Calculated properties

r2SCAN on r2SCAN+rVV10 geometries predicts that a surface Ru atom (bonded to H and 9 Ru; level with the adsorbate-free surface's top heavy atom; one of 4 alike) beside reacted SiH3Cl (split into ClSi (on Ru) and 3 × H (on Ru)) on pristine ruthenium (0001) substrate (coverage 0.99 per nm²) (remark: other products may be lower) has a Bader charge of Ru (ground state) of 0.02 e and a Bader charge of Ru (with the core hole, counting its charge) of -0.26 e.